Compound, Space group, System, Functional, Remark, Ca 2p core-level binding energy shift relative to substitutional Ca on the Ga site in charge state -1 [eV]
beta-Ga2O3, C2/m, "Ca on Ga's site next to Cl on O's site, charge 0, on the Ga site with 6 O at 1.94 to 2.07 Å and the O site with 3 Ga at 1.84 to 1.94 Å, atom: Ca with 5 O at 2.12 to 2.30 Å and 1 Cl at 2.55 Å, part of the defect", PBEsol ΔSCF on r2SCAN geometries, "such values missed their lab check, which had only other elements", 0.53